Calculated properties

| Crystal | Symmetry | Functional | Result |
|---|---|---|---|
| Sc2Ni3B6 | Cmmm, No. 65 | r2SCAN meta-GGA | C11 402 GPa; C12 118 GPa; C13 126 GPa; C22 454 GPa; C23 92.8 GPa; C33 394 GPa |
| La2PdGa2 | C2/m, No. 12 | r2SCAN meta-GGA | bulk elastic modulus 69 GPa |
| C12H40As2Mn3N8S8 | P-1 | r²SCAN+rVV10 | bulk/shear modulus ratio 2.58; longitudinal sound velocity 3.37 km s⁻¹; transverse speed of sound 1.71 km s⁻¹; mean sound velocity vm 1.91 km s⁻¹; characteristic Debye temperature Θ 261 K; theoretical minimum κL 0.79 W/(m·K) |
| C6H15Cl3N3Sc | P21/m, No. 11 | r²SCAN+rVV10 | valence-band separation Ev1 − Ev2 0.00 eV |
| Cs2PaSI5 | I4mm | r²SCAN+rVV10 | average volume per atom 43.5 Å3/atom |
| Zr3Ru4Al | Pmmm | r2SCAN meta-GGA | plasma energy ħω_p 4.39 eV; RMS Fermi velocity 6.69 ×10⁵ m/s; figure of merit ρ0λ 17.9 ×10⁻¹⁶ Ω m²; lowest free-carrier plasma energy 3.53 eV; ωp,max 5.24 eV; electrical resistivity times electron mean free path (ρ·λ) for transport along the best axis 13.5 ×10⁻¹⁶ Ω m² |
| Ba2MgIn6 | P-3m1, No. 164 | r2SCAN meta-GGA | modulus of the magnesium nuclear quadrupole coupling e²Qq/h 1.46 MHz; highest zero-field quadrupole resonance frequency of the Mg nuclei 0.438 MHz; Vzz(In) -9.15 ×10²¹ V/m²; asymmetry parameter of the electric field gradient at In 0.77; modulus of the indium nuclear quadrupole coupling e²Qq/h 171 MHz; highest zero-field quadrupole resonance frequency of the In nuclei 27.0 MHz |
| Na2NiH5 | P4/mmm, No. 123 | r2SCAN meta-GGA | minimum nickel–hydrogen bond distance d_min 1.52 Å; minimum sodium–hydrogen bond distance d_min 2.44 Å |
| KMg3In2 | Immm, No. 71 | r2SCAN meta-GGA | Re εr at 633 nm wavelength 2.1; imaginary permittivity ε″ at 633 nm 27 |
| TlCeFeS3 | Cmcm | r²SCAN+rVV10 | net magnetization 0.00 μ_B/atom |
| NbMn2Al5 | I4/mmm, No. 139 | r2SCAN meta-GGA | interband part of Im ε(ω) at a photon energy of 0.5 eV 39; interband part of Im ε(ω) at a photon energy of 0.75 eV 37; interband part of Im ε(ω) at a photon energy of 1 eV 32; interband part of Im ε(ω) at a photon energy of 1.25 eV 28; interband part of Im ε(ω) at a photon energy of 1.5 eV 29; interband part of Im ε(ω) at a photon energy of 2 eV 23 |
| Ca2GaBr | P21/m, No. 11 | HSE06 hybrid DFT | theoretical VBM–CBM gap 0.17 eV |
| CuAu5Zn8 | I-4 | r2SCAN meta-GGA | ħω_p (intraband, unscreened) 5.76 eV; lowest bare plasma energy over all polarisations 5.55 eV; energy of the lowest-lying plasmon 12.07 eV; −ε1/ε2 at 633 nm 1.1; total solar absorptance of an opaque surface 20 %; fraction of daylight transmitted by a 10-nm-thick film 19 % |
| Ti6RhBi2 | P-62m, No. 189 | r2SCAN meta-GGA | average QTAIM charge of Ti 1.02 e; average QTAIM charge of Rh -2.69 e; average QTAIM charge of Bi -1.70 e |
| C15H14ClCuN3O6 | P-1, No. 2 | r²SCAN+rVV10 | Vzz(Cu) -14.2 ×10²¹ V/m²; asymmetry parameter of the electric field gradient at Cu 0.24; modulus of the copper nuclear quadrupole coupling e²Qq/h 75.4 MHz; highest zero-field quadrupole resonance frequency of the Cu nuclei 38.1 MHz; Vzz(Cl) 35.1 ×10²¹ V/m²; asymmetry parameter of the electric field gradient at Cl 0.06 |
| Ca3CuGa3 | C2/m, No. 12 | r2SCAN meta-GGA | minimum copper–gallium bond distance d_min 2.48 Å; shortest Ga–Ga bond length 2.57 Å; minimum calcium–gallium bond distance d_min 3.09 Å |
| RbSnICl2 | P21/m | r²SCAN+rVV10 | average volume per atom 34.8 Å3/atom |
| Ag8Ga3 | C2/m, No. 12 | r2SCAN meta-GGA | L* (CIELAB colour) 89; CIELAB a* (+ red, − green) 0.00; CIELAB yellow-blue coordinate b* 3; CIE 1976 a,b chroma 3 |
| MnIn4SnSe8 | R3m, No. 160 | r²SCAN+rVV10 | Mn-projected spin moment magnitude from a calculation with spin-orbit coupling 4.31 Bohr magnetons; total spin moment (SOC included) 4.79 μB per formula unit |
| Y3RuAu2 | P4/mmm, No. 123 | r2SCAN meta-GGA | theoretical VBM–CBM gap 0.00 eV |
| C13H5Cl4N2S | P-1, No. 2 | r²SCAN+rVV10 | average QTAIM charge of C 0.16 e; average QTAIM charge of H 0.07 e; average QTAIM charge of N -1.30 e; average QTAIM charge of S 0.95 e; average QTAIM charge of Cl -0.18 e |
| La2MgNi2Al3 | Cm, No. 8 | r2SCAN meta-GGA | C44 67.7 GPa; C55 36.1 GPa; C66 26.2 GPa; C15 -3.2 GPa; C25 -1.5 GPa; C35 3.7 GPa |
| Ni4Pt5Ag | P4/mmm, No. 123 | r2SCAN meta-GGA | R at λ = 450 nm 64 %; R at λ = 550 nm 67 %; R at λ = 633 nm 70 %; R at λ = 650 nm 71 % |
| YAgTe2 | C2, No. 5 | r²SCAN+rVV10 | number of electrons in occupied 4d states per Ag atom 9.9; Ag 4d-band center vs. VBM (occupied states) -4.17 eV; number of electrons in occupied 4d states per Y atom 1.9; number of electrons in occupied 5s states per Te atom 1.7; Te 5s-band center vs. VBM (occupied states) -11.09 eV; number of electrons in occupied 5p states per Te atom 4.7 |
| Ac2GeAt2 | R-3m, No. 166 | r²SCAN shifted to the HSE06 gap + spin-orbit coupling | refractive index at 589 nm (E ⊥ c) 2.29; c-axis refractive index at 589 nm 3.04 |
| Cs2ReCl5F | I4mm, No. 107 | r²SCAN+rVV10 | number of electrons in occupied 2p states per F atom 5.6; F 2p-band center vs. VBM (occupied states) -4.43 eV |
| VW2Ir9 | P4/mmm, No. 123 | r2SCAN meta-GGA | on-site magnetic moment m_V 1.06 Bohr magnetons; on-site magnetic moment m_W 0.07 Bohr magnetons |
| Mg2IrCu | P4/mmm, No. 123 | r2SCAN meta-GGA | L* (CIELAB colour) 83; CIELAB a* (+ red, − green) 3; CIELAB yellow-blue coordinate b* 8; CIE 1976 a,b chroma 8 |
| EuIrAgH6 | F-43m, No. 216 | r²SCAN+U | average europium spin moment with its induced spin polarisation included 7 Bohr magnetons |
| YMgPd4Ga2 | R-3m, No. 166 | r2SCAN meta-GGA | Vzz(Y) -5.01 ×10²¹ V/m²; asymmetry parameter of the electric field gradient at Y 0.00; Vzz(Mg) -0.42 ×10²¹ V/m²; asymmetry parameter of the electric field gradient at Mg 0.00; modulus of the magnesium nuclear quadrupole coupling e²Qq/h 2.01 MHz; highest zero-field quadrupole resonance frequency of the Mg nuclei 0.604 MHz |
| Y2ScZrO | P4/mmm, No. 123 | r2SCAN meta-GGA | plasma energy ħω_p 2.50 eV; RMS Fermi velocity 2.23 ×10⁵ m/s; figure of merit ρ0λ 19.8 ×10⁻¹⁶ Ω m²; lowest free-carrier plasma energy 2.47 eV; ωp,max 2.54 eV; electrical resistivity times electron mean free path (ρ·λ) for transport along the best axis 17.3 ×10⁻¹⁶ Ω m² |
| Ta4BC | P2/m | r2SCAN meta-GGA | avg. Im ε_inter for λ from 800 to 2500 nm 25 |